Calculations on SrCaRu2O6 (Amm2) (-1% uniaxial strain along [010]) with DFT (PBE) yield a D(E) averaged from about 0.2 eV below to about 0.2 eV above EF of 0.654 states/eV per atom. With DFT (r2SCAN), we obtain for Sn₃Ge₅ (Pm) (under biaxial strain of +1% in the (001) plane) a D(E) averaged from about 0.2 eV below to about 0.2 eV above EF of 0.089 states/eV per atom, a strain energy of 1.772 meV/atom and an average in-plane stress (tensile positive) of 1.142 GPa. Calculations on V3Co (Pm-3n) with revPBE (remark: doubtful) yield a D(E) averaged from about 0.2 eV below to about 0.2 eV above EF of 0.750 states/eV per atom. With DFT (PBE), we obtain for TaNbN₂ (C2/m) ((001) in-plane biaxial strain of +3%, no out-of-plane cell relaxation) a D(E) averaged from about 0.2 eV below to about 0.2 eV above EF of 0.202 states/eV per atom, a strain energy of 42.95 meV/atom and an average in-plane stress (tensile positive) of 19.75 GPa. Calculations on Au3Ga3Sb2 (Pmm2) with revTPSS yield a D(E) averaged from about 0.2 eV below to about 0.2 eV above EF of 0.389 states/eV per atom. With r2SCAN+rVV10, we obtain for TaNbRu₂Co₂ (Imm2) (-1.5% strain applied along the [010] axis) a D(E) averaged from about 0.2 eV below to about 0.2 eV above EF of 1.291 states/eV per atom. Calculations on TaNbSe8 (P422) (+0.8% biaxial strain in the (001) plane) with DFT (PBE) yield a D(E) averaged from about 0.2 eV below to about 0.2 eV above EF of 0.266 states/eV per atom, a strain energy of 1.066 meV/atom and an average in-plane stress (tensile positive) of 0.957 GPa. Calculations on LiPtInGa (F4̄3m) (with the lattice vectors of LiPtAgGa) with DFT (PBEsol) yield a D(E) averaged from about 0.2 eV below to about 0.2 eV above EF of 0.242 states/eV per atom and an average band velocity magnitude at EF of 10.44 10⁵ m/s. With DFT (PBE), we obtain for HfZrN2 (P4/mmm) (+0.8% biaxial strain in the (001) plane) a D(E) averaged from about 0.2 eV below to about 0.2 eV above EF of 0.322 states/eV per atom, an average band velocity magnitude at EF of 9.837 10⁵ m/s, a strain energy of 2.658 meV/atom and an average in-plane stress (tensile positive) of 4.296 GPa. With DFT (r2SCAN), we obtain for TiNi₃ (Pm3̄m) (with the lattice vectors of TiPt₃) a D(E) averaged from about 0.2 eV below to about 0.2 eV above EF of 0.939 states/eV per atom, an average band velocity magnitude at EF of 1.169 10⁵ m/s, a Hill shear modulus of 42.25 GPa, an E_Hill of 92.68 GPa, an elastic stiffness coefficient c11 of 89.20 GPa and an elastic stiffness coefficient c12 of 12.89 GPa. Calculations on ZrMn2 (Fd-3m) with SCAN yield a D(E) averaged from about 0.2 eV below to about 0.2 eV above EF of 1.224 states/eV per atom, a spin polarization near the Fermi level of -18.06 % and a maximum spin magnetic moment on a single atom of 2.021 μB. With LDA (VWN), we obtain for Ag₃Cu₃Ga₂ (P6̄m2) a D(E) averaged from about 0.2 eV below to about 0.2 eV above EF of 0.304 states/eV per atom. Calculations on PtAl4 (C2/m) (at 10 GPa) with DFT (PBE) yield a D(E) averaged from about 0.2 eV below to about 0.2 eV above EF of 0.310 states/eV per atom. With DFT (PBE), we obtain for zinc (R3̄m) a D(E) averaged from about 0.2 eV below to about 0.2 eV above EF of 0.285 states/eV per atom. With PBEsol+SOC, we obtain for TiTa (Cmmm) (+1.2% strain applied along the [100] axis) a D(E) averaged from about 0.2 eV below to about 0.2 eV above EF of 1.795 states/eV per atom and an average band velocity magnitude at EF of 3.332 10⁵ m/s. With DFT (PBEsol), we obtain for L12 PdAu₃ (+1.5% strain applied along the [001] axis) (remark: doubtful) a D(E) averaged from about 0.2 eV below to about 0.2 eV above EF of 0.321 states/eV per atom.